a-In–Ga–Zn–O with cation ratio In:Ga:Zn = 2:1:2, O atom (bonded to 1 In, 1 Ga and 1 Zn; 2.72 Å from the defect) at an O vacancy holding two H (charge +2; as one H on metal and a hydroxyl; the missing O was bonded to 2 In, 1 Ga and 1 Zn; nearest metals Zn at 1.9 Å, In at 2.2 Å, Ga at 2.4 Å, In at 2.6 Å and Zn at 3.2 Å) / r2SCAN (remark: not checked against measurements; a learned potential made the glass; without the cell's charged background, about 0.2 eV higher per unit of positive charge; with the core hole its sign may differ) / initial-state O 1s binding energy relative to the average for oxygen in the defect-free film 0.13 eV / O 1s binding energy shift without final-state effects, relative to the same atom in the absence of the defect 0.47 eV
neutral Y atom interacting with a neutral Hf atom in vacuum, lowest state found, E(AB) − E(A) − E(B) / scalar-relativistic r²SCAN (remark: not checked against measurements) / two-body interaction energy at 0.35 Å separation 9490.2 eV / two-body interaction energy at 0.4 Å separation 6501.4 eV / two-body interaction energy at 0.45 Å separation 4581.9 eV / two-body interaction energy at 0.5 Å separation 3261.1 eV / two-body interaction energy at 0.6 Å separation 1700.2 eV / two-body interaction energy at 0.7 Å separation 960.0 eV
InGaZnO4 (R3m) with Ti on 11.1% of the Ga sites (1.4×10²¹ cm⁻³), crystal with Ga and Zn in separate layers, periodic array of neutral dopants, at the undoped r2SCAN lattice, no spin-orbit coupling / TASK on r²SCAN geometries (remark: not checked against measurements; the band is ill-defined, so it's taken as rigid; dopant states pin the Fermi level, so the carrier count is an estimate) / E_F − E_C 1.112 eV
Pt(111)/a-HfO2/Pt(111), O atom (bonded to 3 Hf at 2.04 to 2.16 Å; 4.8 Å into the amorphous HfO2 from the electrode's outer plane) in a stack / LAK ΔSCF on r²SCAN geometries (remark: atoms' shifts narrowly missed their lab check; one small model of the interface; the stack has a lower, rebuilt form; the shift's zero is unsure by a few tenths of an eV) / O 1s binding energy shift relative to the average in amorphous HfO2 at 3 to 5.5 Å from the metal 0.30 eV
the reaction CH* → C* + H* on Mo(321) / optB88-vdW//rev-vdW-DF2 (remark: not checked against measurements) / ΔE_rxn (species adsorbed separately) -0.19 eV
RhAl (#221), palladium on an aluminum site at an antiphase domain boundary lying on (110), R = 1/2[1-11], after in-plane sliding away from the ideal structure / PBEsol on r²SCAN geometries (remark: not checked against measurements; the reference site may not be converged) / ΔE_seg (site adjacent to the fault plane, nearest position, negative = segregation favored) 0.176 eV
alpha-quartz SiO2, N(O)-As(Si) pair, charge -1, spin 1/2, about C1 symmetry, nucleus: O with 1 Si at 1.61 Å and 1 As at 1.80 Å, 1.8 Å from the atom with the most spin / r²SCAN on HSE06 geometries (remark: this charge is never the stable one; in a test radical the isotropic part was over 25% off the all-electron value) / isotropic hyperfine parameter a for ¹⁷O -59.8 MHz / A_dip(¹⁷O) (A∥ = A_iso + 2A_dip) -4.40 MHz
oxygen interstitial (O_i) in amorphous In-Ga oxide with In:Ga = 1:1, at a site where it rests at charge 0 as a peroxide ion, with O bonded to In at 2.19 Å, In at 2.24 Å, Ga at 2.33 Å, and O bonded to Ga at 1.87 Å, In at 2.36 Å, Fermi level at the conduction band minimum, against ½O2 / HSE06 (relaxed in HSE06) (remark: a learned potential made the glass; not checked against measurements, and a related check on crystals missed; one site in one model) / formation energy at charge 0 1.18 eV / formation energy at charge -1 0.48 eV / formation energy at charge -2 -0.48 eV
third intermediate in the aqueous cleavage of the Si-N bond of SiF3-N(SiH3)2 (a cluster model of silicon nitride) by water (helped by H2PO4⁻), 3 further explicit waters, etchant at 1 mol/L, associative path; at this point: adduct / ωB97M-V/SMD//B3LYP-D4 / Wiberg index of the scissile Si–N bond to the leaving group 0.70 / IAO partial charge of the central Si 1.94 e / net atomic charge of the leaving N from IAO population analysis -1.33 e / WBI(Si–O, new bond) 0.71
coherent epitaxial Ir film on Ru(0001) / rev-vdW-DF2 (remark: the same calculation in r2SCAN+rVV10 missed its lab check on wetting) / incremental formation energy per atom of layer 1 vs. unstrained bulk metal (negative values indicate wetting) -0.29 eV / incremental formation energy per atom of layer 2 vs. unstrained bulk metal 0.09 eV / incremental formation energy per atom of layer 3 vs. unstrained bulk metal 0.03 eV / change in surface free energy from the first ML at 0 K, with the metal chemical potential set to the bulk metal -0.72 J/m² / E_b per atom at 1 ML vs. free atoms (positive = bound) 8.00 eV / energy change per atom on swapping the first monolayer with the substrate's outermost layer 0.31 eV
HfO2, tetragonal, S.G. P42/nmc, in-plane lattice fixed to the polar phase's (111) plane at 0% biaxial strain, most stable orientation of this phase / r2SCAN (remark: the same calculation in r2SCAN+rVV10 missed its lab check; functionals disagree widely) / direction-averaged clamped-strain static permittivity 129.8 / clamped out-of-plane static dielectric constant, with the fourfold axis tilted about 55° from the normal 168.5 / smallest principal component of the clamped static dielectric tensor 16.7 / middle principal static relative permittivity at fixed strain 126.6 / highest principal static k value at fixed strain 245.9
oxygen vacancy in amorphous mixed In–Zn oxide, metal ratio In:Zn = 5:1, mean over 8 sites with 3 In around the O site, Fermi level at the conduction band minimum, against ½O2 / HSE06 (remark: a learned potential made the glass; not checked against measurements; some of its traps are shallow in r2SCAN, and may ionise in a larger cell) / formation energy at charge 0 2.90 eV
gas-phase dissociation Ta(NEt2)3⁺ → Ta(NEt2)2⁺ (rearranged) + NEt2 / ωB97M-V//ωB97X-D3(BJ) (remark: not checked against measurements; a ground state's spin is unsure; spin-contaminated) / dissociation energy at 0 K 4.43 eV
diamond (C), point defect Re(C), charge-state-specific ground-state geometry / HSE06 / minimum principal component of the elastic dipole tensor for q = 0 (positive = expansive) 39.9 eV / middle principal value of the elastic dipole tensor P_ij at q = 0 (positive = expands the crystal) 39.9 eV / maximum eigenvalue of the elastic dipole tensor P_ij for q = 0 (positive = expansive) 46.5 eV
4H-SiC, F(i)-B(Si) pair, 4H polytype, charge 0, Cs symmetry, local vibrational mode: the 3rd highest of 4, in a phonon gap / RPBE at r²SCAN's lattice (remark: its lab check passed, but had no case like this; the structure may be metastable in r2SCAN) / harmonic vibrational wavenumber 702 cm^-1
addition MoO2F2(g) + SiH4(g) → MoH(O)(SiH3O)F2(g) / ωB97X-D3(BJ) / Hirshfeld charge on Mo in the product 0.99 e / Hirshfeld charge on Si in the product 0.42 e